At the DFT (r2SCAN) level, Sn_Ge in tetragonal V₂Sc₂Ge₂N in I4/mmm (1 out of 10) (remark: doubtful: the cells may differ in a second way, such as a distortion that only some of them made, so their differences needn't come from the stated change) shows a DOS near EF (about ±0.4 eV) of 0.592 states/eV per atom. At the optB86b-vdW level, tetragonal ScSrSb in P4/nmm shows a DOS near EF (about ±0.4 eV) of 1.170 states/eV per atom. According to optB86b-vdW, monoclinic Bi₄Rh in C2/m has a DOS near EF (about ±0.4 eV) of 0.552 states/eV per atom. According to LAK, neutral V_Mo in hexagonal GaMo₂B in P6₃/mmc (simulation box of 32 atoms) has a DOS near EF (about ±0.4 eV) of 0.396 states/eV per atom. According to r2SCAN+SOC, Bi substituting for Sr in Sr2CuO3 in Immm (1 in 10) has a DOS near EF (about ±0.4 eV) of 0.179 states/eV per atom. At the hybrid DFT (HSE06) level, Ca_La (15-fold site) in monoclinic Sn₅Pd₂La₄ in C2/m (1 out of 12) shows a DOS near EF (about ±0.4 eV) of 0.390 states/eV per atom. According to hybrid DFT (HSE06), In5As3Sb2 in C2/m has a DOS near EF (about ±0.4 eV) of 0.454 states/eV per atom. According to rVV10, a neutral Pt vacancy (site 1 of 2) in MoVPt2Se8 in P2 (24-atom cell) (remark: doubtful: the average over energy may be far from the value at the Fermi level itself, and can even change the other way) has a DOS near EF (about ±0.4 eV) of 0.420 states/eV per atom. At the r2SCAN+rVV10 level, trigonal In₃La₉O₂ in P3̄m1 shows a DOS near EF (about ±0.4 eV) of 0.867 states/eV per atom. At the optB88-vdW level, neutral V_Ba in monoclinic SnPt₆Ba₂Ge in C2/m (simulation box of 30 atoms) shows a DOS near EF (about ±0.4 eV) of 0.331 states/eV per atom. According to vdW-DF3-opt1, neutral V_Nb (site 2 of 3) in monoclinic Nb₃Ti₄ in P2₁/m (simulation box of 28 atoms) has a DOS near EF (about ±0.4 eV) of 1.508 states/eV per atom. According to optB88-vdW, neutral Nb_Mo (next to 6 As) in monoclinic Mo₃NbAs₆ in Cm (simulation box of 30 atoms) has a DOS near EF (about ±0.4 eV) of 0.445 states/eV per atom. According to LAK, tetragonal Ni₂HfSi₂ in I4/mmm has a DOS near EF (about ±0.4 eV) of 0.541 states/eV per atom. At the HSEsol level, orthorhombic AuNb₂Ta₃ in Cmmm shows a DOS near EF (about ±0.4 eV) of 0.641 states/eV per atom and a mixing enthalpy with respect to Cmmm Nb₅Au and Cmmm Ta₅Au of -25.28 meV atom⁻¹. According to GFN1-xTB (tight binding), neutral Si_Ge (site 5 of 6) in monoclinic Ge₆Si₅C in Pm (simulation box of 72 atoms) has a DOS near EF (about ±0.4 eV) of 0.112 states/eV per atom. According to DFT (r2SCAN), rhombohedral VIn₂MgO₆ in R3 (remark: doubtful: the cell's symmetry or starting geometry may have kept it from a lower structure) has a DOS near EF (about ±0.4 eV) of 0.264 states/eV per atom and an electron spin polarization in an energy window around EF of 99.99 %.